thermal ALD of PtSi on Si-terminated PtSi(011) (axes b < a < c) from Pt(CH3)2(cod), then Si2Cl6, then H2, doses: 10 Pa for 2 s then 100 Pa for 10 s then 100 Pa for 10 s, with 5 s purges, cod: 1,5-cyclooctadiene; a mean-field microkinetic model on RPBE//rev-vdW-DF2 (worse than guessing on published processes) (remark: this model missed its lab check; growth from the precursor alone may be false; the model has no sink for the precursor's carbon, so any that stays limits growth; some by-products' volatility is assumed; no growth of PtSi, with solid SiC favoured; that may be false, as this functional puts deposition too far uphill); net growth per cycle (GPC) of Pt at 100 °C 0.00 atoms/nm²; net growth per cycle (GPC) of Si at 100 °C 0.00 atoms/nm²